| Formula | Space group | Theory | Remark | Enthalpy of formation [eV/atom] | measured |
|---|---|---|---|---|---|
| NbW2MoSi8 | Cmmm | HSE | - | -0.45 | - |
| Sc6BiSb2S3 | C2/m, No. 12 | r²SCAN | - | -1.53 | - |
| HfZr2S2Se2Te2 | Cm, No. 8 | rVV10 | - | -1.26 | - |
| Rb2ZrClI4Br | I4mm, No. 107 | r2SCAN+rVV10+SOC | - | -1.84 | - |
| TaAu | P4/mmm | r2SCAN+rVV10 | - | -0.05 | - |
| zirconium silicate | I-4m2, No. 119 | SevenNet-l3i5 (machine-learned potential) | - | -2.75 | ZrSiO4 (tetragonal, I41/amd): formation enthalpy -486.4 kcal/mol, or -3.515 eV/atom (298 K) |
| CsRb3Te2 | P-4m2 | r2SCAN+D3(BJ) | - | -1.21 | - |
| ScZr3 | P-6m2 | HSE | - | -0.01 | - |
| Ca4ZnIn | P4/mmm, No. 123 | MS0 | doubtful: it includes the strain energy of another functional's geometry | -0.24 | - |
| CdGeAsSb | Cc | SevenNet-0 (machine-learned potential) | - | -0.04 | - |
| Pb4C3Ge | I-42m, No. 121 | GGA-PBEsol | - | 1.26 | - |
| KCaAs | P4/nmm, No. 129 | r²SCAN | - | -1.04 | - |
| Ta2WAl | P4/mmm, No. 123 | r²SCAN | - | -0.15 | - |
| GaSbAs2 | R-3m, No. 166 | SOGGA | - | -0.03 | - |
| NbZn | P4/mmm, No. 123 | PET-MAD-S 1.6 (machine-learned potential) | - | -0.13 | - |
| Sr3Ca3SiS8 | R-3m, No. 166 | r2SCAN+rVV10 | - | -2.08 | - |
| ZrPtGe | F-43m | GGA-PBEsol | - | -1.03 | - |
| Be2Mg2STe3 | Pmm2, No. 25 | GGA-PBEsol | - | -0.65 | - |
| Cu2GaBO4 | I-4, No. 82 | GGA-PBEsol | - | -1.38 | - |
| FeAuF6 | R-3, No. 148 | GGA-PBEsol | - | -1.51 | - |
| Mn2Ru4Al3In3 | I4/mmm, No. 139 | r²SCAN | - | -0.26 | - |
| InAlPSb | P2221 | LDA | - | -0.23 | - |
| CuSiPS | R3m, No. 160 | r²SCAN | - | -0.43 | - |
| Zr4InSiN2 | P-6m2, No. 187 | r²SCAN | - | -1.23 | - |